Computed values

When V<sub>2</sub>CuNa<sub>2</sub>F<sub>14</sub> in C2, no. 5 is calculated with r2SCAN+U+rVV10, the volume is 12.6 Å³ per atom. We ran HSE06 hybrid DFT on CdBi<sub>2</sub>Se<sub>4</sub> in Fd-3m, no. 227 and found that its calculated band gap is 0.97 eV. When Bi<sub>4</sub>Ba<sub>2</sub>O<sub>9</sub> in Cm, no. 8 is calculated with r2SCAN meta-GGA, the net magnetic moment is 0.00 μB per atom. When LiClO<sub>4</sub> in P-43m, no. 215 is calculated with r2SCAN meta-GGA, the net magnetic moment is 0.00 μB per atom.